Computed values

According to ωB97M-V//ωB97X-D3(BJ), the Mo⁻ + S dissociation channel of gas-phase MoS⁻ (remark: not checked against measurements) has a dissociation energy (T = 0 K) of 4.58 eV.
According to ωB97M-V//ωB97X-D3(BJ), the gas-phase dissociation GaMe2(OMe)⁻ → GaMe2 + OCH3⁻ (remark: not checked against measurements; the ion is at best metastable) has a dissociation energy (T = 0 K) of 2.53 eV.
At the ωB97M-V//ωB97X-D3(BJ) level, the gas-phase dissociation MoO2(OEt)⁻ → MoO2 + OEt⁻ (remark: not checked against measurements) shows a dissociation energy (T = 0 K) of 4.75 eV.
At the ωB97M-V//ωB97X-D3(BJ) level, the gas-phase dissociation AsCl2(NHtBu)⁺ → AsCl(NHtBu)⁺ + Cl (remark: not checked against measurements; the ion is at best metastable) shows a dissociation energy (T = 0 K) of 1.46 eV.